## ScAuIn5 (space group P4/mmm), neutral In vacancy (12-fold site), 28-atom cell
HSE06 results
density of states within about 0.4 eV of the Fermi energy: 0.348 states/eV per atom

## Pb2Sn2S3Se (space group R-3m, #166), (10-10) surface plane, t_film = 6.0 Å
LAK results
remark: doubtful: it includes the strain energy of another functional's geometry
specific surface energy: 0.24 J/m2

## SiC, sheet
TASK results
E_vac − E_VBM: 5.14 eV

## Hf2Zr2TiSe10 (hafnium zirconium titanium selenide) (space group P3m1, #156)
rVV10 results
remark: doubtful: the average over energy may be far from the value at the Fermi level itself, and can even change the other way
density of states within about 0.4 eV of the Fermi energy: 0.211 states/eV per atom

## ordered Ga0.2Al0.8N (space group Cm, #8), neutral nitrogen-site vacancy (VN) (site 2 of 5), calculated in a cell of 50 atoms
PBEsol results
total magnetic moment per cell: 1 Bohr magnetons
max. atomic spin moment ms: 0.065 Bohr magnetons

## intermetallic Sr5Al6 (space group P-6m2, #187), barium replacing strontium (BaSr) (14-fold site), 1/20 substitution
HISS results
density of states within about 0.4 eV of the Fermi energy: 0.476 states/eV per atom

## Ta2O5 (space group Cmmm), neutral Au interstitial, 28-atom cell
HSE06 results
calculated largest gap near EF: 2.888 eV
calculated ε(lowest unoccupied) − ε(highest occupied): 0.000 eV
experiment: Ta2O5 (phase not stated): band gap = 4.0 eV (n-type)

## IrTe5 (iridium telluride) (space group C2/m, #12), (010) surface plane, t_film = 6.1 Å
PBEsol results
density of states within about 0.2 eV of the Fermi energy: 0.537 states/eV per atom